When Ba3YNb2O9 (barium yttrium niobium oxide) in P-3m1, #164 is calculated with DFT-r2SCAN, the mean Bader charge on barium atoms is 1.58 e, the mean Bader charge on yttrium atoms is 2.17 e, the mean Bader charge on niobium atoms is 2.68 e and the mean Bader charge on oxygen atoms is -1.36 e.

When Mn3RhAs4 (manganese rhodium arsenide) in P2/m, #10 is calculated with DFT-r2SCAN, the logarithmic volume derivative of the magnetic moment is 0.74 and the incompressibility K is 88.4 GPa.

We ran r2SCAN+U on CaFeAmO4 in Cmc21 and found that its magnetic moment per atom is 0.9 Bohr magnetons per atom.

We ran DFT-r2SCAN on intermetallic MnAg5Au6 in Immm, #71 and found that its absolute value of the spin moment μ_S at the Mn site (SOC included) is 4.33 μ_B.

We ran r2SCAN+rVV10 shifted to the HSE06 gap on Tl2ThBr6 (thallium thorium bromide) in P21/c, #14 and found that its threshold energy for direct absorption of 1 per micrometer is 4.69 eV, its calculated absorption onset relative to the band gap is 0.18 eV, its threshold energy for direct absorption of 10 per micrometer is 4.97 eV, its direct absorption coefficient at 589 nm is 0.00 per μm and its ideal solar cell efficiency η (thickness L = 0.5 μm, direct absorption) is 0.0 %.

We ran r2SCAN+rVV10 on Sr2InNpS6 (strontium indium neptunium sulfide) in P21/c, #14 and found that its energy above the convex hull is 77 meV atom⁻¹, its cohesive energy is 4.68 eV/atom, its theoretical density is 4.89 g/cm3 and its formation energy with SOC is -1.699 eV/atom.

We ran DFT-r2SCAN on intermetallic Zr3PtAl3 in Cmcm, #63 and found that its imaginary dielectric function ε_2 (interband only) at 0.5 eV is 52, its imaginary dielectric function ε_2 (interband only) at 0.75 eV is 41, its imaginary dielectric function ε_2 (interband only) at 1 eV is 32, its imaginary dielectric function ε_2 (interband only) at 1.25 eV is 25, its imaginary dielectric function ε_2 (interband only) at 1.5 eV is 23 and its imaginary dielectric function ε_2 (interband only) at 2 eV is 16.

When AgGaCr2O8·2H2O in P-1 is calculated with DFT-r2SCAN, the effective mass of electrons is 4.00 m₀.

We ran DFT-r2SCAN on intermetallic Sr2MgAu4Ga3 in P-4m2, #115 and found that its volume per atom is 22 A^3/atom.

We ran DFT-r2SCAN on intermetallic CaNi2Cu4 in I4/mmm, #139 and found that its 400–700 nm absorption cross section per volume of a sphere in water in the small-particle limit is 18 μm²/μm³ and its 700–1350 nm absorption cross section per volume of a sphere in water in the small-particle limit is 5.0 μm²/μm³.

When Ca3Mn2N4 (calcium manganese nitride) in Pnna, #52 is calculated with DFT-r2SCAN, the average Bader volume of Ca is 12.7 Å3, the average Bader volume of Mn is 10.7 Å3 and the average Bader volume of N is 15.8 Å3.

When BeSiAsP in I212121, #24 is calculated with DFT-r2SCAN, the single-crystal elastic constant C44 is 84.6 GPa, the single-crystal elastic constant C55 is 84.8 GPa and the single-crystal elastic constant C66 is 84.0 GPa.

When intermetallic Tm3Pt2Ga9 in Immm, #71 is calculated with DFT-r2SCAN, the 400–700 nm absorption cross section per volume of a sphere in water in the small-particle limit is 12 μm²/μm³ and the 700–1350 nm absorption cross section per volume of a sphere in water in the small-particle limit is 4.3 μm²/μm³.

We ran r2SCAN+U on Ca2LaMoO6 in P21/c and found that its saturation magnetization is 0.084 T.

We ran r2SCAN+rVV10 shifted to the HSE06 gap on SrBiCuTe3 (strontium bismuth copper telluride) in P21/m, #11 and found that its refractive index n (λ → ∞) is 3.34, its electronic dielectric constant is 11.2, its real part of the complex refractive index at 589 nm is 4.18, its birefringence Δn at long wavelengths is 0.125, its Δn at 589 nm is 0.443 and its threshold energy for direct absorption of 1 per micrometer is 1.83 eV.

We ran DFT-r2SCAN on intermetallic Y3Ru2Sn7 in Cmmm, #65 and found that its reflectance at a wavelength of 450 nm is 50 %, its reflectance at a wavelength of 550 nm is 51 %, its reflectance at a wavelength of 633 nm is 51 % and its reflectance at a wavelength of 650 nm is 52 %.